{"compound": "a Si dangling bond (backed by two Si and one O) near the interface of Al-doped HfO2/SiO2 on Si(001)", "system": "0.6 Å into the Si from interface 1, the upper (001) face of Si against SiO2", "method": "HSE06", "remark": "one site in one model; this method failed its lab check", "unrelaxed charge transition level (+1 → 0, initial-state geometry) with respect to the valence band top of Si [eV]": 0.79, "reorganisation energy released in charge state 0 after vertical charge transition from +1 [eV]": 0.49, "unrelaxed charge transition level (0 → +1, initial-state geometry) with respect to the valence band top of Si [eV]": -0.24, "reorganisation energy released in charge state +1 after vertical charge transition from 0 [eV]": 0.54, "mass-weighted displacement ΔQ between charge states +1 and 0 [amu^½ Å]": 3.2}
{"compound": "near-interfacial V_Si center in a SiO₂-on-Si(110) stack", "system": "Δz = 8.6 Å into Si from interface 1, site with coordination 4 (all Si)", "method": "HSE06", "remark": "one site in one model; this method missed its lab check; includes rebonding", "unrelaxed charge transition level (-1 → -2, initial-state geometry) with respect to the valence band top of Si [eV]": 1.30, "reorganisation energy released in charge state -2 after vertical charge transition from -1 [eV]": 0.38, "unrelaxed charge transition level (-2 → -1, initial-state geometry) with respect to the valence band top of Si [eV]": 0.74, "reorganisation energy released in charge state -1 after vertical charge transition from -2 [eV]": 0.18, "mass-weighted displacement ΔQ between charge states -1 and -2 [amu^½ Å]": 10.5}